DFT results

| Formula | Symmetry | Case | Theory | Remark | Result |
|---|---|---|---|---|---|
| Si3≡Si• dangling bond near the Si2N2O/Si(001) interface | - | 1.0 Å into the Si from interface 2, total charge 0, reaction: Si• + H2O → Si-OH + H | HISS | one path at one site in one model; the bonds that change differ from those named; the released atom ends up bonded, not free; not checked against measurements | reverse activation energy 1.58 eV |
| clean Ru(0001) surface | - | C atom (bonded to H and 2 C, and to 2 Ru of the surface) of intact adsorbed Mo(C6H6)2, areal coverage of 0.99 per square nanometer | r2SCAN ΔSCF on r2SCAN+rVV10 geometries | its lab check passed, but had no case like this; partly dissociated, with a bond stretched by over 18%; at best metastable, as a reacted form is lower | BE(C 1s) relative to the Fermi edge with single-line experimental calibration 284.67 eV |
| sinoite (disilicon dinitride oxide) | - | pair made of a F atom occupying an O lattice site and a B atom occupying a Si lattice site, charge -1, spin 1/2, about C1 symmetry, nucleus: Si with 1 F at 1.69 Å and 3 N at 1.79 to 1.91 Å, with the most spin | PBEsol on HSE06 geometries | this charge is never the stable one | ∫(ρ↑ − ρ↓) dV over the atom's Voronoi cell 0.509 electrons |
| beta-gallium oxide | C2/m | pair made of a Zn atom occupying a Ga lattice site and a F atom occupying an O lattice site, charge +1, spin 1/2, on the Ga site with 4 O at a mean 1.84 Å and the O site with 3 Ga at a mean 1.91 Å, about C1 symmetry, nucleus: O with 3 Ga at 1.88 to 2.04 Å, 2.39 Å from the atom with the most spin | HSE06 hybrid DFT | - | l = 1 component of the spin population in the atom's PAW sphere 0.236 electrons |
| short-circuited Mo(110)/wurtzite Al0.67Sc0.33N(0001)/Mo(110) capacitor | - | 8 cation planes thick, ordered alloy with zigzag chains of the rarer cation, bcc Mo strained to fit the film, single domain, with 1/3 O added for each outermost cation at its top interface, polarized away from the top interface | RPBE on r2SCAN+rVV10 geometries | not checked against measurements; an interface reacted; includes any change in the interface's reconstruction | energy of the oxidized interface relative to the stoichiometric one (uncorrected, referenced to O2 at 0 K) -2.70 eV per O added |
| reaction MoO2(acac)2* → MoO2(CH3C(O)CHC(CH2)O)(acac)* + H* on Mo(321) precovered with 5.4 CH3 per nm² | - | 1.67 nm² cell, acac: acetylacetonate | harmonic transition-state theory on optB88-vdW//rev-vdW-DF2 | the same calculation in rev-vdW-DF2 missed its lab check on clean surfaces' barriers; a stray imaginary mode, so a lower structure may lie near; the layer rearranges into a higher form than its reference, and a lower one may exist; the search may have missed a lower arrangement of the layer; may be too fast, as any rise to the separated fragments isn't counted | log10 of the reactive sticking coefficient at 300 °C, neglecting site blocking by the layer 0.0 |
| an O dangling bond (backed by one Si) with Cl in place of the O near the interface of SiO2 on Si(110) | - | 5.8 Å into the amorphous SiO2 from interface 1 | r2SCAN meta-GGA | one site in one model; not checked against measurements | energy of the passivation reaction with Cl2 and O2 molecules as atom reservoirs, Fermi level at the mid-gap of Si, exothermic < 0 -0.32 eV |
| silicon-I | - | pair made of an O interstitial defect and substitutional Au, energetically preferred configuration in each charge state | r2SCAN meta-GGA | - | relaxation volume of the defect with charge +1, electron chemical potential at the VBM 13.5 Å³; relaxation volume ΔV_rel of the +1 charge state, Fermi energy at the conduction band edge 10.7 Å³; lower bound over defect orientations of the formation energy change per unit tensile biaxial strain in the (001) plane, charge +1, Fermi level at VBM -179 meV/%; max. slope of formation energy vs. (001) biaxial tensile strain across orientational variants of the defect, q = +1, EF = VBM 48 meV/%; strain derivative of the defect formation energy for uniaxial stress along [110] (tensile strain positive), charge state +1, EF at the VBM, minimum over defect orientations -149 meV/%; strain coefficient of the formation energy (tension positive) for uniaxial loading along [110] with free lateral relaxation, most positive over orientations, charge +1, Fermi level at EV 69 meV/% |
| amorphous In-Ga-Zn oxide (In:Ga:Zn = 3:1:1) | - | Ga atom (bonded to 5 O at 1.82 to 2.29 Å), defect-free, quenched sample 8 | HSE06 on r2SCAN geometries | such values missed their lab check; a learned potential made the glass; the sign means little, as η is near 1 | ⁷¹Ga quadrupolar coupling constant C_Q -19.0 MHz |
| aqueous-phase reaction of the OH⁻ anion with the cyclic silicon nitride cluster Si(NH2)2NH(SiH2NH)3 that breaks the Si–N bond of Si(NH2)2-NH | - | explicit solvation by 3 further H2O, 1 mol dm⁻³ etchant, associative mechanism as an alternative to the lowest route found | r2SCAN-D4/SMD//B3LYP-D4 | this method missed its lab check; ωB97M-V's Si-N barriers are far below those from measured etch rates | ΔG‡(25 °C, largest rise from reactants or any earlier minimum) 73.9 kJ mol⁻¹ |
| reaction of WOF4 with SiH2Cl2 to form WO(SiHCl2)F3 and HF in the gas phase | - | - | transition-state theory with Eckart tunneling on r2SCAN-D4//ωB97X-D3(BJ) (ωB97X-V for some structures) | not checked against measurements | log10 of the high-pressure-limit rate constant (cm³ molecule⁻¹ s⁻¹) at 100 °C -40.4; log10 of the high-pressure-limit rate constant (cm³ molecule⁻¹ s⁻¹) at 200 °C -34.9; log10 of the high-pressure-limit rate constant (cm³ molecule⁻¹ s⁻¹) at 300 °C -31.3; log10 of the high-pressure-limit rate constant (cm³ molecule⁻¹ s⁻¹) at 400 °C -28.7 |
| interstitial C in a TiN(001)/a-HfO2/TiN(001) stack | - | electrode outer plane, interface 1, 8.6×10¹³/cm² | HSE06 hybrid DFT | one site in one model | net Bader charge of the C atom -0.76 e |
| a-In–Ga–Zn–O with cation ratio In:Ga:Zn = 1:1:4 | - | O atom (neighbours Zn at 1.86 Å (which has 2 O), Zn at 1.94 Å (4 O), In at 2.06 Å (5 O); 3.39 Å from the defect) at an O vacancy holding one H (charge -1; as H on metal; the missing O was bonded to 1 In and 3 Zn; nearest metals Zn at 1.7 Å, Zn at 1.9 Å, Zn at 2.0 Å, In at 2.4 Å and Zn at 3.6 Å) | r2SCAN ΔSCF | not checked against measurements; a learned potential made the glass; it may ionize in a larger cell; metals trap two of the electrons, and in HSE06 such forms are almost never as stable as charge +1; includes a lasting rearrangement of the glass; without the cell's charged background, about 0.2 eV higher per unit of positive charge | oxygen 1s core-level binding energy minus its mean value in the film without defects -0.83 eV |
| cubic boron nitride | F-43m | pair made of a B monovacancy and a Si atom occupying a B lattice site, charge +1, spin 3/2, about Cs symmetry, nucleus: B with 4 N at 1.53 to 1.58 Å, 1.53 Å from the atom with the most spin | HSE06 hybrid DFT | - | e²qQ/h for ¹¹B 0.26 MHz; quadrupole asymmetry parameter 0.47; ∫(ρ↑ − ρ↓) dV over the atom's Voronoi cell -0.003 electrons; s-projected spin magnetization within the atom's PAW sphere -0.004 electrons; l = 1 component of the spin population in the atom's PAW sphere -0.010 electrons |
| amorphous TiSi2O6 | - | one Ar atom | r2SCAN+rVV10 | not checked against measurements; a learned potential made the glass | median Ea for permeation (highest transition state on the easiest route through the glass vs. the free gas, n = 5 cells) 1.30 eV; permeation activation energy EP including zero-point energy (highest point of the easiest path across the glass, gas-phase reference, 5-cell median) 1.33 eV |
| B3 aluminum antimonide | - | Fe atom occupying an Al lattice site, uncharged, 5 unpaired e⁻ | GGA-PBEsol | its small supercell probably lowers the symmetry | radial distance R of the 4 nearest Sb atoms from Fe 2.58 Å; Fe–Sb bond-stretching stiffness for each of the 4 Sb atoms closest to Fe 4.8 eV/Å² |
| intermediate in the aqueous cleavage of the Si-Si bond of Si(SiH3)3-SiH3 (a cluster model of silicon) by F⁻ with NH4⁺ | - | 3 further explicit waters, etchant at 1 mol/L, its parts already together, direct path with no adduct; at this point: with the bond broken and a new group on the center | ωB97M-V/SMD//B3LYP-D4 | - | Wiberg bond index of the Si–Si bond to the leaving group 0.07; IAO charge on the central Si atom 0.47 e; partial charge on the leaving silicon from intrinsic atomic orbital analysis -0.20 e; Wiberg bond order (WBO) of the new silicon–fluorine bond 0.51 |
| cubic calcium fluoride | Fm-3m | Er atom occupying a Ca lattice site | HSE06 hybrid DFT | - | shortest Er–F separation, defect charge +1 2.27 Å; displacement of Er from the lattice site in charge state +1 0.00 Å; shortest Er–F separation, defect charge 0 2.28 Å; displacement of Er from the lattice site in charge state 0 0.17 Å |
| wz-GaN:Li,Ta with 4.17% Li and 4.17% Ta as percentages of all cation sites | - | stress-free, Ga44Li2Ta2N48 SQS supercell, one configuration | r2SCAN+rVV10 | not checked against measurements | piezoelectrically stiffened longitudinal sound velocity along the c axis 7.67 km/s |
| gas-phase protolysis Pt(CH3)2(cod) + PH3 → Pt(CH3)(PH2)(cod) + CH4 | - | cod: 1,5-cyclooctadiene | transition-state theory with Eckart tunneling on r2SCAN-D4//ωB97X-D3(BJ) | the same calculation in ωB97M-V missed its lab check on rates | log10 of the high-pressure-limit rate constant (cm³ molecule⁻¹ s⁻¹) at 100 °C -27.7; log10 of the high-pressure-limit rate constant (cm³ molecule⁻¹ s⁻¹) at 200 °C -24.9; log10 of the high-pressure-limit rate constant (cm³ molecule⁻¹ s⁻¹) at 300 °C -23.0; log10 of the high-pressure-limit rate constant (cm³ molecule⁻¹ s⁻¹) at 400 °C -21.6 |
| quartz (silica) | P3_221 | pair made of an O monovacancy and a Ge atom occupying a Si lattice site, total magnetization (μB): 1 for q = +1, 0 for q = 0, metastable minimum for q = +1 | DD-r2SCAN | one charge is never the lowest (negative U) | (0/1+) level relative to the valence band maximum 3.48 eV; donor ionization energy (0/1+) 7.10 eV |
| O diffusion along the coincidence interface of Cu(111) with Al-terminated wurtzite AlN(0001) | - | domain-matched at 13:9 surface unit cells, 13.9° twist, AlN carrying strains of -2.2% and -2.2% | r2SCAN meta-GGA | this method missed its lab check; an idealized interface | solute segregation energy from the preferred site in bulk copper (negative for binding) -2.73 eV |
| clean InN(10-10) | - | reaction Ga(C2H5)3(g) → Ga(C2H5)2* + C2H5* (dissociative adsorption; Ga(C2H5)2 goes to the N atom and C2H5 to the In atom) at two bonded surface atoms (bare In and bare N), 1.61 nm² cell | r2SCAN+rVV10 | - | net Bader charge of the reacting In atom at the saddle point 1.56 e; net Bader charge of the reacting N atom at the saddle point -1.56 e; net Bader charge of the reacting Ga atom at the saddle point 1.36 e; net Bader charge of the reacting C atom at the saddle point -0.42 e |
| HfF4(100) | - | ligand transfer F* + Al(CH3)3 → CH3* + AlF(CH3)2, which hands CH3 to a top Hf atom (originally bonded to 6 F; already with 1 CH3 in place of as many F), cell area 1.52 nm² | rev-vdW-DF2//r2SCAN+rVV10 | r2SCAN+rVV10 missed its lab check on barriers; a higher saddle may lie on the way; a lower path may exist; a more strongly bound state lies off this path; the product has a lower form; the saddle may be that of another motion | overall activation barrier including product desorption (maximum energy increase from any state to a subsequent one) 1.86 eV |